Crystal  Space group  Case  Theory  Remark  Result
IGZO  R3m, rhombohedral  Zr-for-Ga substitution, ordered model, charge +1, no free-carrier scattering, 1e20 defects/cm³  r2SCAN + T-matrix and Boltzmann transport  this method missed its lab check on dopants that give free carriers; the defect's scattering is probably a little low; the real, disordered material conducts heat much less well  average inverse relaxation time for phonon-defect scattering at 1.5 THz 0.57 ns⁻¹
(Mg, Zr)-codoped w-GaN with Mg on 16.7% and Zr on 16.7% of cation sites  -  (0001) film at 0% biaxial strain, one quasi-random Ga32Mg8Zr8N48 cell, uniform polarization reversal through the layered hexagonal structure  DFT (LDA)  the same calculation in r2SCAN+rVV10 missed its lab check; real films switch at far lower fields  Ec (intrinsic, max. path slope, forward) 26.9 MV/cm; Ec,int from the path's maximum slope, backward direction 27.0 MV/cm
bare Ru(0001)  -  band of the symmetric Ru-C stretch of CH2 bonded to C and three Ru (mixed with the skeletal bend at Ru bonded to C and 9 Ru; 2 modes per cell) at the reacting site after the step ZnEt* → Zn* + Et* (earlier: ZnEt2 dissociates at its bond to Et), 1.0 nm² cell  DFT (PBEsol)  such values missed their lab check in r2SCAN+rVV10; the product may have lower forms  intensity-weighted band centre (harmonic) 374 cm^-1
otherwise bare InN(11-20)  -  reaction NH3(g) + H* → NH2* + H2(g) (exchange with a surface group; the molecule's H atom bonds to the surface group's H atom, and the rest of the molecule stays on the surface) at a surface In atom, 1.40 nm² cell  rev-vdW-DF2//r2SCAN+rVV10  not checked against measurements  precursor-state adsorption energy before reaction (negative = bound) -1.51 eV; reaction energy from separated reactants to separated products 0.12 eV; energy change from separated reactants to products still adsorbed on the surface 0.01 eV; energy cost of desorbing the gaseous product from the surface 0.10 eV
reaction MoCl5* → MoCl4* + Cl* on Si-terminated Mo3Si(110) precovered with 5.9 CH3 per nm²  -  1.35 nm² cell  r2SCAN+rVV10//rev-vdW-DF2  the same calculation in rev-vdW-DF2 missed its lab check on clean surfaces' barriers; the layer rearranges into a higher form than its reference, and a lower one may exist  Ea from the adsorbed reactant 0.48 eV; ETS relative to the gas-phase reactant -2.23 eV; transition-state energy relative to that on the clean surface, both referenced to the gas phase 1.31 eV
H-covered 3C-SiC(001)-2×1  -  reaction SiH2Cl2(g) + H* → SiH2Cl* + HCl(g) (exchange with a surface group; the two bonds swap partners) at a surface Si atom, 1.52 nm² cell  HSE06-D3(BJ)//r2SCAN+rVV10  not checked against measurements  activation barrier relative to the adsorbed state 2.56 eV; apparent activation energy (TS relative to the separated reactants) 2.13 eV; backward barrier from the adsorbed products 1.65 eV; overall reaction barrier, maximum energy rise from any state to a subsequent state, including product desorption 2.56 eV
Ir(111) surface with a 1/4 ML (2×2) oxygen overlayer in fcc hollow sites  -  Co atom (bonded to 7 C, and to Ir of the surface) of intact adsorbed CoCp(CO)2, coverage 0.98 per nm²  PBEsol ΔSCF on r2SCAN+rVV10 geometries  its lab check passed, but had no case like this; its calibration, in a metal, may not carry over; at best metastable, as a reacted form is lower; a bond of the surface opens; less sure for a transition metal in a compound  Co 2p3/2 BE (vs. EF, one-point calibration to experiment) 779.01 eV
Al3Ir  P6_3/mmc, hexagonal  freestanding [10-10]-oriented nanowire, 0.46 nm in diameter,, 8 atoms per repeat, as Al6Ir2, 300 K, current along the wire  DFT (r2SCAN)  not checked against measurements; partly reconstructed from the ideal cut; magnetic here, unlike the bulk, perhaps spuriously; very sensitive to the Fermi level  ballistic electrical conductance for a chemical potential shift of -0.2 eV 1.40 G₀; ballistic electrical conductance for a chemical potential shift of -0.1 eV 1.03 G₀; ballistic electrical conductance for a chemical potential shift of +0.1 eV 2.13 G₀; ballistic electrical conductance for a chemical potential shift of +0.2 eV 2.95 G₀
a-In–Ga–Zn–O with cation ratio In:Ga:Zn = 1:2:1  -  Ga atom (with a share of the trapped electrons; neighbours O at 1.88, 1.89 and 1.92 Å; nearest metal Zn at 2.35 Å; 3.81 Å from the defect) at interstitial H (charge -1; as a hydroxyl; nearest metals Ga at 2.2 Å, Zn at 2.4 Å, Zn at 2.5 Å, Ga at 2.5 Å and Zn at 2.6 Å)  r2SCAN ΔSCF  not checked against measurements; a learned potential made the glass; metals trap two of the electrons, and in HSE06 such forms are almost never as stable as charge +1; includes a lasting rearrangement of the glass; without the cell's charged background, about 0.2 eV higher per unit of positive charge  gallium 2p core-level binding energy minus its mean value in the film without defects -1.13 eV
a-In–Ga–Zn–O with cation ratio In:Ga:Zn = 1:1:2  -  Zn atom (bonded to 4 O; 2.70 Å from the defect) at interstitial H (charge +1; as a hydroxyl; nearest metals Ga at 2.5 Å, In at 2.7 Å, Zn at 2.7 Å, Zn at 2.7 Å and Zn at 2.9 Å)  LAK on r2SCAN geometries  such values missed their lab check; a learned potential made the glass  electric quadrupole interaction constant C_Q(⁶⁷Zn) 29.7 MHz
free-standing HfO2 slab (parent phase: polar orthorhombic Pca21, orientation: (001), cation layers: 6)  -  polar axis c, 1×2 cell, with 2 × (OH⁻ added on the positive face and H⁺ added on the negative face), doped with 1 Al for Hf and 1 F for O per 52 Å² cell, dopants in the outermost cation layer at the polarization's negative face  r2SCAN on r2SCAN+rVV10 geometries  the same calculation in r2SCAN+rVV10 missed its lab check; includes a rearrangement of a face with the dopants in the middle  segregation energy relative to the film center (negative = favorable) -1.168 eV per Al
bixbyite indium sesquioxide  Ia-3, cubic  defect pair of a Hf-for-In substitution and a N-for-O substitution, in its lowest form at each charge  DFT (r2SCAN)  the pair may not be bound; the supercell may bias an open shell's anisotropy; not checked against measurements  algebraically smallest eigenvalue of Pij, the elastic dipole tensor, in the +1 charge state with EF at the valence-band edge (positive if the crystal expands) 0.1 eV; middle eigenvalue of the elastic dipole tensor, charge state +1, EF at the valence band maximum (positive for lattice expansion) 1.2 eV; maximum eigenvalue of the elastic dipole tensor Pij for q = +1 and EF = E_VBM (positive = expansive) 2.7 eV
SiH3(NMe2) adsorbed on bare tetragonal SrTiO3(001), TiO2-ended  -  coverage 0.83 per nm², intact  RPBE-D3//r2SCAN+rVV10  not checked against measurements; the real surface's reconstruction is left out  ΔE_ads (negative means binding) -1.93 eV
amorphous SiO2 with 4.1 OH per nm²  -  reaction O-H* + O-B(OH)2* → (O)2B(OH)* + H2O (condensation; following O-H* + BCl3 → O-BCl2* + HCl and then O-BCl2* + H2O → O-BCl(OH)* + HCl and then O-BCl(OH)* + H2O → O-B(OH)2* + HCl; the grafted B is bonded to one O of the surface), 1.45 nm² cell  r2SCAN+rVV10  one patch of a glass that a learned potential made  Bader charge on the reacting H atom in the transition state 0.65 e; Bader charge on the reacting B atom in the transition state 2.44 e
elemental silicon  -  defect pair of a substitutional Au impurity and a substitutional Ga impurity, net spin 1 μB at charge +1 and 2 μB at charge 0  DD-r2SCAN  the spin is unsure; such values missed their lab check  vertical emission energy for radiative electron capture at charge state +1 0.89 eV; vertical photoionization energy for electron emission from charge state 0 1.03 eV; vertical emission energy for radiative capture of a hole by the defect in charge state 0 0.12 eV; vertical photoionization energy for hole emission from charge state +1 0.26 eV
Zn at the coincidence interface of Mo(110) with Ti(0001)  -  most stable site, one solute atom per 1.05 nm², matched at 15:14 surface cells, rotated by 0.4°, Ti strained by 1.4% and -0.6%  DFT (r2SCAN)  an idealized interface, with no sites tried inside the Ti; the partner has distorted  nearest Ti neighbour distance from the Zn solute 2.63 Å; nearest Mo neighbour distance from the Zn solute 2.69 Å; Hirshfeld magnetic moment on the Zn solute atom 0.01 μ_B; atomic volume of the Zn solute (Voronoi) 16.0 Å3
Zn2SnO4 (P4122) with Ge on 3.12% of the Zn sites (7.7×10²⁰ cm⁻³)  -  periodic array of neutral dopants, site beside 6 O, at the undoped r2SCAN lattice, site symmetry 2, no spin-orbit coupling  DFT (r2SCAN)  the same calculation in HSE06 missed its lab check; another form is close in energy, and other methods may prefer it  calculated change in Eg on adding as many electrons to the undoped host in jellium -0.021 eV; shift of the absorption edge to higher energy in the dopant-free host with the same number of extra electrons in jellium 1.361 eV; electron optical mass in the jellium-doped pure host at equal carrier density 0.469 m_e; unscreened plasma energy ħω_p of the undoped host at the same electron density in jellium 2.13 eV
surface reaction AlHCl* → AlH* + Cl* over η2-CuAl(001) (Al/Cu termination, b < c < a setting)  -  -  r2SCAN+rVV10//rev-vdW-DF2  the same calculation in rev-vdW-DF2 missed its lab check; the saddle has no imaginary mode on a rigid slab  Ea from the adsorbed reactant 0.42 eV
freestanding polar orthorhombic (Pmn2_1) HfO2 (100) slab with 8 cation layers  -  indexed on a 3.4 × 5.1 × 3.8 Å cell, with 2 H2O taken up on each face per 39 Å² cell  PBEsol on r2SCAN+rVV10 geometries  not checked against measurements  formation energy relative to monoclinic P21/c bulk and gas-phase H2O at 0 K 199.3 meV per cation; bulk energy difference ΔE, parent phase minus monoclinic (P21/c) phase 115.1 meV per cation
aluminium nitride  -  Co-for-Al substitution, charge -1, spin 3/2, about C3v symmetry, nucleus: Al with 4 N at 1.84 to 1.91 Å, 3.06 Å from the atom with the most spin, mean of 3 alike  PBEsol on HSE06 geometries  -  ²⁷Al nuclear quadrupole coupling constant (NQCC) -4.51 MHz; spin density integrated over the atom's Voronoi cell 0.006 electrons
bare WC(0001), ending in W  -  ordered monolayer of the carboxylic acid C5H10O2 (R-COOH → RCOO* + ½ H2, R = butyl), 3.9 molecules per nm², 2 per cell  rev-vdW-DF2  this kind of calculation missed its lab check; such tilts were far too large; a carboxylate has bent over, and binds through its carbon too  average tail tilt angle from the surface normal 56 °
a-GaZnO (Ga:Zn = 1:1)  -  O atom (bonded to 3 Ga at 1.89 to 1.92 Å), defect-free, quenched sample 3  DFT (r2SCAN)  such values missed their lab check; a learned potential made the glass  ¹⁷O quadrupole coupling constant (C_Q) 5.83 MHz; quadrupole asymmetry parameter η 0.30
indium monoarsenide  -  Cd-for-In substitution, charge -1  DFT (r2SCAN)  the host's gap nearly or wholly closes in this functional  harmonic cadmium–arsenic stretch constant for the 4 closest arsenic atoms 4.2 eV/Å²
tetragonal (P42/nmc) ZrO2 with La on 6.25% of the cation sites and compensating vacancies on 1.56% of the O sites  -  clamped to the polar phase's (001) plane at -1% biaxial strain, in its own lowest orientation, one quasi-random Zr30La2O63 cell  HSE06 on r2SCAN+rVV10 geometries  not checked against measurements  HOMO energy relative to the polar Pca2_1 film, anion-aligned -0.05 eV; CBM position referenced to the CBM of the polar Pca21 film, using anion alignment 0.49 eV